1. reaction HI* → H* + I* on Mo(110) precovered with 2.3 acac per nm², 1.75 nm² cell, acac: acetylacetonate: rev-vdW-DF2 (remark: not checked against measurements; the layer rearranges into a higher form than its reference, and a lower one may exist; the layer has a lower arrangement that the search missed) reaction energy E_rxn, non-interacting separate adsorbates -2.65 eV
2. 2H-MoSe2 (space group P63/mmc) with Ru replacing 4.17% of the Mo atoms (6.7×10²⁰ cm⁻³), 3D bulk layered phase, charge-neutral ordered dopants, undoped r2SCAN+rVV10 cell, mm2 dopant site, no spin-orbit: HSE06 on r²SCAN+rVV10 geometries (remark: not checked against measurements; another form is close in energy, and other methods may prefer it) conduction valley energy at k = K + 0.25(H − K) relative to the CBM in the undoped host 0.171 eV, energy depth of the K valence valley under the valence band edge, undoped host 0.272 eV
3. W substituting for Ni at the Σ3 (111)[1-10] symmetric tilt grain boundary in CsCl-type NiAl, 3.52 solute atoms per nm²: r²SCAN + Landauer transport (remark: this method missed its lab check on pure metals' clean boundaries; may not be converged) RA_doped − RA_clean 0.541 fΩ m², areal resistance 1.24 fΩ m², average reflection probability R 57.3 %, Landauer conductance divided by cross-sectional area 0.4619 ×10¹⁵ S/m²
4. gaseous B(OH), name: hydroxoboron: binary-encounter-Bethe (BEB) theory on Hartree-Fock orbitals with an ωB97M-V threshold (remark: this method missed its lab check) maximum total electron-impact ionization cross section 3.63 Å²
5. the gas-phase dissociative ionization e⁻ + SbCl2(NHtBu) → SbCl2⁺ + NHtBu + 2 e⁻: B2GP-PLYP-D3(BJ)//ωB97X-D3(BJ) (remark: not checked against measurements) thermodynamic threshold energy at 0 K 11.02 eV
6. diffusion of Al along the coincidence interface between Ir(111) and N-terminated TiN(111), lattices matched 16:13 by surface cells, in-plane rotation 13.9°, TiN lattice strained to fit by 0.8% and 0.8%: PBEsol (remark: the same calculation in r2SCAN missed its lab check; an idealized interface) energy penalty for substitutional occupancy by Al relative to its most stable state there 0.23 eV, energy of the Al_Ir–v_Ir pair above the most favourable Al configuration there 1.20 eV, ΔE of the Al interstitial or interstitialcy vs. the most stable Al configuration there 0.00 eV
7. amorphous InGaZnO4 with 6.9 OH per nm², band of the O-H stretch of OH bonded to Ga and Mo (one mode per cell) at the reacting site before the step O-MoO2Cl* + H2O → O-MoO2(OH)* + HCl (earlier: MoO2Cl2 binds at O-H and loses Cl as HCl), 1.2 nm² cell: r²SCAN+rVV10 (remark: such values missed their lab check in r2SCAN+rVV10; one small patch, and a learned potential made the glass) harmonic frequency 3806 cm⁻¹, anharmonicity-corrected wavenumber (Morse model) 3620 cm⁻¹, harmonic vibrational frequency upon H-to-D isotopic substitution 2771 cm⁻¹
8. beryllium and titanium co-doped zinc blende AlN, 4.17 at.% Be and 4.17 at.% Ti on the cation sublattice, unstressed, disorder represented by a single Al44Be2Ti2N48 quasirandom cell: PBEsol (remark: not checked against measurements) unit-cell edge length a 4.371 Å
9. O vacancy near the interface of SiO2 on the polar faces of GaN, 6.1 Å into the amorphous SiO2 from interface 1, the Ga face, (0001), of GaN against SiO2, total charge 0, reaction: Si-Si + a free H atom → Si• + H-Si, or a bridge of H: r²SCAN+rVV10 (remark: one path at one site in one model; a doubtful saddle; no saddle lies above both ends; not checked against measurements) barrier height for the reverse reaction 1.91 eV
10. niobium nitride (NbN) (space group P-6m2, No. 187), vacancy-assisted Fe migration, substitutional on the N site, paired with V_N: RPBE on r²SCAN geometries (remark: not checked against measurements) solute–vacancy binding enthalpy at 0 K (positive when the pair is bound) 1.96 eV
11. Gd-substituted m-phase Hf0.25Zr0.75O2 (P21/c) with a Gd cation fraction of 6.25% and a compensating O-vacancy fraction of 1.56%, unstressed, disorder represented by a single Zr23Hf7Gd2O63 quasirandom cell: r²SCAN+rVV10 (remark: not checked against measurements) arithmetic mean of the Voigt and Reuss bulk moduli 186 GPa, G_VRH 88 GPa
12. diamond cubic silicon, Au–Na complex (Au_Si–Na_i), charge +1, spin 1/2, about Cs symmetry, nucleus: Na with 9 Si at 2.52 to 2.84 Å and 1 Au at 2.68 Å, part of the defect, 4.47 Å from the atom with the most spin: HSE06 (remark: the ground state is unsure; the isotropic part lacks core polarization) smallest-magnitude principal value of the ²³Na hyperfine tensor 0.79 MHz, ²³Na A-tensor eigenvalue with the second-largest absolute value 1.00 MHz, largest-magnitude principal value of the ²³Na hyperfine tensor 2.67 MHz
13. zinc-blende GaP (space group F-43m), Pd on Ga's site, net spin 2 μB at charge -1 and 1 μB at charge -2: HSE06 (remark: the spin is unsure; such barriers missed their lab check, and real ones can be far lower) Marcus electron-capture barrier, q = -1 0.61 eV, hole capture barrier from Marcus theory (initial charge state -2) 2.16 eV
14. zirconium silicate (ZrSiO4) (space group I41/amd, No. 141), La dopant on a Zr site (La_Zr), charge 0, spin 1/2, about C1 symmetry, nucleus: O with 1 Si at 1.66 Å and 2 Zr at 2.21 to 2.30 Å, 2.27 Å from the atom with the most spin: DD-PBE0 on HSE06 geometries (remark: the defect's images may have set the spin's place; the sign means little, as η is near 1) ¹⁷O quadrupolar coupling constant CQ 4.12 MHz
15. SiF/Ir(100), 1.19 nm² surface supercell: RPBE//rev-vdW-DF2 adsorbate formation energy, averaged over all adsorbates at 11.8/nm², with respect to HF(g), SiH4(g) and H2(g) -2.69 eV
16. gas-phase ligand exchange between IrH3F3 and SiH4 to form IrH4F2 and SiH3F: PW6B95-D3(BJ)//ωB97X-D3(BJ) (remark: not checked against measurements; a species has a lower, rearranged form; strong spin-orbit coupling is left out; a species is a high-lying quartet, not what would really form) ΔH_rxn at 298 K -128.6 kJ/mol
17. interstitial H in the SiO2/Si(110) interface region, amorphous SiO2 layer, 4.4 Å away from interface 1, bonded to 1 oxygen when the charge is +1 and to 1 silicon when it is -1: TASK (remark: one site in one model; one charge is only metastable; its rebonding leaves an atom further out short of a bond; the same calculation in HSE06 missed its lab check) Fermi energy relative to the Si VBM at which charge states 0 and -1 are equally stable -0.87 eV
18. α-cristobalite SiO2(101) with 4.9 single silanols per nm², band of the Si-O stretch of O bonded to Hf and Si (mixed with the Hf-O stretch of O bonded to Hf and Si; one mode per cell) at the reacting site after the step O-HfCl3* + MeOH → O-HfCl2(OMe)* + HCl (earlier: HfCl4 binds at O-H and loses Cl as HCl), 1.6 nm² cell: r²SCAN+rVV10 (remark: the product may have lower forms) average bond length for the stretching mode 1.611 Å, Cartesian spring constant between the bonded atoms along the internuclear axis 25.1 eV/Å², band composition (share of the assigned motion) 41 %
19. wurtzite aluminum nitride (space group P63mc, No. 186), Sc–N complex (Sc_Al–N_i), lowest-energy configuration for each charge state: HSE06 (remark: not checked against measurements) minimum principal component of the elastic dipole tensor for q = 0 (positive = expansive) 14.7 eV, intermediate eigenvalue of the elastic dipole tensor in charge state 0 (positive for lattice expansion) 22.4 eV, highest principal component of the elastic dipole tensor, P_max (charge state 0, positive for expansion of the host) 28.1 eV
20. solid Fe(C10H14O2)(CO)3 (C10H14O2 has SMILES CC(=O)OC1=CCC(C)(C)C=C1), molecular crystal in the P21/c structure, primitive cell of 4 formula units: PBE0-D4//rev-vdW-DF2 (remark: the same calculation in rev-vdW-DF2 missed its lab check on differences between like compounds) sublimation energy at 0 K without ZPE 91.0 kJ/mol, heat of sublimation at 298 K (approximated as static energy − 2RT) 86.0 kJ/mol, change in D4 dispersion energy on sublimation (static, gas minus crystal) 98.1 kJ/mol
21. clean (10-10) facet of GaN, ordered monolayer of the carboxylic acid C9H18O2 (R-COOH → RCOO* + H*, R = octyl, H* on a surface anion): r²SCAN+rVV10 on rev-vdW-DF2 geometries (remark: not checked against measurements; a small difference, which magnifies errors) ΔE_rxn per additional molecule for a coverage change from 2.43 to 3.04 nm⁻² (exothermic if negative) -4.3 eV, ΔE_rxn per additional molecule for a coverage change from 3.04 to 4.06 nm⁻² (exothermic if negative) -2.8 eV
22. the aqueous cleavage of the Si-C bond of Si(OH)F2-CH3 (a cluster model of a low-k organosilicate) by NH2O⁻, 3 further explicit waters, etchant at 1 mol/L, associative path: DLPNO-CCSD(T)/CBS//B3LYP-D4 plus ωB97M-V/SMD solvation (remark: this method missed its lab check) ΔG‡(25 °C, largest rise from reactants or any earlier minimum, incl. off-path) 132.1 kJ/mol, log10 of the reaction rate per bond in 1/s from the Eyring equation at 25 °C with 1 M etchant -10.3
23. gas-phase ligand exchange GeH4 + Al(N(CH3)2)3 → GeH3N(CH3)2 + AlH(N(CH3)2)2: transition-state theory with Eckart tunneling on PBE0-D3(BJ)//ωB97X-D3(BJ) (remark: not checked against measurements) log10(k∞/cm³ molecule⁻¹ s⁻¹) at 100 °C -20.2, log10(k∞/cm³ molecule⁻¹ s⁻¹) at 200 °C -18.8, log10(k∞/cm³ molecule⁻¹ s⁻¹) at 300 °C -17.9, log10(k∞/cm³ molecule⁻¹ s⁻¹) at 400 °C -17.2
24. H2O adsorbed on Ru(10-15) precovered with 1.8 (Cp) per nm², 1.69 nm² cell: RPBE//rev-vdW-DF2 (remark: the same calculation in rev-vdW-DF2 missed its lab check on clean surfaces; the clean surface's cell may differ in width) ΔE_ads relative to the clean surface (positive = weaker adsorption) 0.21 eV